{"compound": "RbClF", "space_group": "I4/mmm", "system": "neutral fluorine interstitial (Fᵢ), 30-site supercell", "method": "LDA", "total spin moment m_s of the cell [Bohr magnetons]": 1, "largest local magnetic moment (spin contribution) [Bohr magnetons]": 0.294}
{"compound": "uranium difluoride dioxide", "system": "substitutional selenium impurity at the fluorine site (Se_F) in a sheet, sublattice concentration 1/14", "method": "PBEsol+U", "total spin moment m_s of the cell [Bohr magnetons]": 1, "largest local magnetic moment (spin contribution) [Bohr magnetons]": 0.589}
{"compound": "Ca₂FeSbO₆", "space_group": "P2₁/c", "system": "neutral helium in an interstitial position (Heᵢ), 40-site supercell", "method": "r2SCAN+rVV10", "remark": "not the ground state", "total spin moment m_s of the cell [Bohr magnetons]": 20, "largest local magnetic moment (spin contribution) [Bohr magnetons]": 4.059}
{"compound": "AlBN2", "space_group": "P-4m2", "system": "neutral Al vacancy, 32-atom cell", "method": "mBJ", "remark": "doubtful", "total spin moment m_s of the cell [Bohr magnetons]": 0.953, "largest local magnetic moment (spin contribution) [Bohr magnetons]": 0.370}
{"compound": "FePt₆Cu", "space_group": "Fm3̄m", "system": "neutral iron-on-copper antisite defect (Fe_Cu), 32-site supercell", "method": "HSE06", "remark": "not the ground state; doubtful", "total spin moment m_s of the cell [Bohr magnetons]": 27.68}
{"compound": "cubic aluminum monophosphide", "system": "substitutional selenium impurity at the aluminum site (Se_Al), sublattice concentration 1/27", "method": "r2SCAN+rVV10", "remark": "doubtful", "total spin moment m_s of the cell [Bohr magnetons]": 0.168, "largest local magnetic moment (spin contribution) [Bohr magnetons]": 0.029}
{"compound": "KFeMo2O8", "space_group": "P-3", "system": "neutral Mo vacancy, 36-atom cell", "method": "PBEsol", "remark": "doubtful: two programs disagree under PBEsol", "total spin moment m_s of the cell [Bohr magnetons]": 15}
{"compound": "zincblende indium monophosphide", "system": "substitutional iridium impurity at the indium site (Ir_In), sublattice concentration 1/16", "method": "LDA", "remark": "doubtful: the moment doesn't fit the electron count, so bands are partly filled on this k-mesh", "total spin moment m_s of the cell [Bohr magnetons]": 0.624, "largest local magnetic moment (spin contribution) [Bohr magnetons]": 0.211}
{"compound": "InAl₂As₃", "space_group": "P3m1", "system": "neutral arsenic vacancy (V_As) (site 3 of 6), 36-site supercell", "method": "LDA", "remark": "doubtful", "total spin moment m_s of the cell [Bohr magnetons]": 0.227, "largest local magnetic moment (spin contribution) [Bohr magnetons]": 0.013}
{"compound": "Mg₃Cd₂Zn₂O₇", "space_group": "Cm", "system": "neutral magnesium vacancy (V_Mg) (site 1 of 3), 42-site supercell", "method": "LDA", "total spin moment m_s of the cell [Bohr magnetons]": 1.93, "largest local magnetic moment (spin contribution) [Bohr magnetons]": 0.350}
{"compound": "dilithium sulfate", "space_group": "Cmcm", "system": "neutral lithium-on-sulfur antisite defect (Li_S), 42-site supercell", "method": "LDA", "total spin moment m_s of the cell [Bohr magnetons]": 5, "largest local magnetic moment (spin contribution) [Bohr magnetons]": 1.341}
{"compound": "Sr₈AuP₅", "space_group": "I4̄", "system": "neutral phosphorus vacancy (V_P) (site 1 of 2), 28-site supercell", "method": "MS1", "total spin moment m_s of the cell [Bohr magnetons]": 0.999, "largest local magnetic moment (spin contribution) [Bohr magnetons]": 0.032}
{"compound": "KMnCO3F", "space_group": "P-6c2", "system": "neutral O vacancy, 42-atom cell", "method": "r²SCAN", "remark": "not the ground state", "total spin moment m_s of the cell [Bohr magnetons]": 30, "largest local magnetic moment (spin contribution) [Bohr magnetons]": 4.370}
{"compound": "BiTeO₃I", "space_group": "P2₁/c", "system": "substitutional tin impurity at the bismuth site (Sn_Bi), sublattice concentration 1/4", "method": "PBEsol", "total spin moment m_s of the cell [Bohr magnetons]": 1, "largest local magnetic moment (spin contribution) [Bohr magnetons]": 0.449}
{"compound": "zincblende magnesium monosulfide", "system": "neutral magnesium vacancy (V_Mg), 54-site supercell", "method": "r2SCAN+D3(BJ)", "total spin moment m_s of the cell [Bohr magnetons]": 2, "largest local magnetic moment (spin contribution) [Bohr magnetons]": 0.282}
{"compound": "γ-tellurium(IV) oxide", "system": "substitutional phosphorus impurity at the oxygen site (P_O) (next to 1 Te), sublattice concentration 1/16", "method": "r²SCAN", "total spin moment m_s of the cell [Bohr magnetons]": 1, "largest local magnetic moment (spin contribution) [Bohr magnetons]": 0.529}
{"compound": "BeY₃CrS₇", "space_group": "P6₃", "system": "neutral sulfur vacancy (V_S) (site 3 of 3), 24-site supercell", "method": "r2SCAN+rVV10", "remark": "not the ground state", "total spin moment m_s of the cell [Bohr magnetons]": 8, "largest local magnetic moment (spin contribution) [Bohr magnetons]": 3.352}
{"compound": "TaOCl₂Br", "space_group": "C2/m", "system": "substitutional sulfur impurity at the chlorine site (S_Cl) (2-fold site), sublattice concentration 1/12", "method": "optPBE-vdW", "total spin moment m_s of the cell [Bohr magnetons]": 1.002, "largest local magnetic moment (spin contribution) [Bohr magnetons]": 0.513}
{"compound": "hexagonal InGaO₃", "space_group": "P6₃/mmc", "system": "substitutional cobalt impurity at the gallium site (Co_Ga), sublattice concentration 1/8", "method": "PBEsol", "total spin moment m_s of the cell [Bohr magnetons]": 4, "largest local magnetic moment (spin contribution) [Bohr magnetons]": 2.810}
{"compound": "NiCr2TiO6", "space_group": "R3", "system": "neutral O vacancy (site 2 of 2), 40-atom cell", "method": "PBEsol", "remark": "doubtful: the run may have ended in a false, metastable or unconverged electronic or spin state", "total spin moment m_s of the cell [Bohr magnetons]": 18, "largest local magnetic moment (spin contribution) [Bohr magnetons]": 2.556}
{"compound": "AgCu2AsS4", "space_group": "I-42m", "system": "neutral S-on-As antisite, 40-atom cell", "method": "r2SCAN+D4", "total spin moment m_s of the cell [Bohr magnetons]": 1, "largest local magnetic moment (spin contribution) [Bohr magnetons]": 0.110}
{"compound": "MoS2Cl3", "space_group": "P21/c", "system": "neutral Mo-on-Cl antisite (site 3 of 3), 24-atom cell", "method": "rVV10", "remark": "doubtful", "total spin moment m_s of the cell [Bohr magnetons]": 0.333, "largest local magnetic moment (spin contribution) [Bohr magnetons]": 0.738}
{"compound": "Ga4BP5", "space_group": "R3m", "system": "neutral B vacancy, 40-atom cell", "method": "r²SCAN", "remark": "doubtful: the moment doesn't fit the electron count, so bands are partly filled on this k-mesh", "total spin moment m_s of the cell [Bohr magnetons]": 0.556, "largest local magnetic moment (spin contribution) [Bohr magnetons]": 0.068}
{"compound": "tetragonal lead(II) titanate", "system": "substitutional phosphorus impurity at the lead site (P_Pb), sublattice concentration 1/8", "method": "r²SCAN", "total spin moment m_s of the cell [Bohr magnetons]": 1, "largest local magnetic moment (spin contribution) [Bohr magnetons]": 0.147}
{"compound": "tritin tetraoxide", "space_group": "P2₁/c", "system": "substitutional gallium impurity at the tin site (Ga_Sn) (3-fold site), sublattice concentration 1/12", "method": "r2SCAN+rVV10", "total spin moment m_s of the cell [Bohr magnetons]": 1}
{"compound": "RbVBr₃", "space_group": "P6₃/mmc", "system": "neutral rubidium vacancy (Vac_Rb), 30-site supercell", "method": "LDA", "remark": "doubtful: the moment doesn't fit the electron count, so bands are partly filled on this k-mesh", "total spin moment m_s of the cell [Bohr magnetons]": 14, "largest local magnetic moment (spin contribution) [Bohr magnetons]": 2.199}
{"compound": "BaZrAs₂O₈", "space_group": "C2/m", "system": "substitutional yttrium impurity at the barium site (Y_Ba), sublattice concentration 1/4", "method": "HISS", "remark": "doubtful", "total spin moment m_s of the cell [Bohr magnetons]": 0.000, "largest local magnetic moment (spin contribution) [Bohr magnetons]": 0.093}
{"compound": "NaMoTl₂F₆", "space_group": "Fm3̄m", "system": "substitutional tin impurity at the thallium site (Sn_Tl), sublattice concentration 1/8", "method": "HLE16", "total spin moment m_s of the cell [Bohr magnetons]": 13, "largest local magnetic moment (spin contribution) [Bohr magnetons]": 3.058}
{"compound": "CuTi2O5", "space_group": "C2/c", "system": "neutral O vacancy (2-fold site), 32-atom cell", "method": "r2SCAN+rVV10", "total spin moment m_s of the cell [Bohr magnetons]": 0.000, "largest local magnetic moment (spin contribution) [Bohr magnetons]": 0.608}
{"compound": "Al₂SnO₅", "space_group": "Cmcm", "system": "substitutional vanadium impurity at the tin site, sublattice concentration 1/6", "method": "PBEsol", "total spin moment m_s of the cell [Bohr magnetons]": 1, "largest local magnetic moment (spin contribution) [Bohr magnetons]": 0.790}
{"compound": "tavorite VPO₄F", "system": "substitutional iron impurity at the vanadium site (Fe_V), sublattice concentration 1/4", "method": "PBEsol", "total spin moment m_s of the cell [Bohr magnetons]": 7, "largest local magnetic moment (spin contribution) [Bohr magnetons]": 3.894}
{"compound": "hafnium germanate", "space_group": "I4₁/amd", "system": "substitutional indium impurity at the germanium site (In_Ge), sublattice concentration 1/8", "method": "WC", "total spin moment m_s of the cell [Bohr magnetons]": 0.978, "largest local magnetic moment (spin contribution) [Bohr magnetons]": 0.109}